Computed values

When C<sub>5</sub>OZr<sub>6</sub> in C2/m is calculated with BEEF-vdW, the calculated bandgap is 0.00 eV.